DFT results

[r2SCAN on r2SCAN+rVV10 geometries] hydroxylated monoclinic HfO2 (-111) facet with 2.3 terminal OH and 2.3 μ-OH groups per nm², surface Hf atom (bonded to 6 O, and to Cl of the adsorbate; 1.9 Å below the adsorbate-free surface's top heavy atom) beside intact adsorbed HCl, adsorbate coverage of 0.76 per nm² (remark: at best metastable, as a reacted form is lower): ground-state q_Bader(Hf) = 2.63 e, Bader charge on Hf in the core-hole state, including the charge of the hole = 2.76 e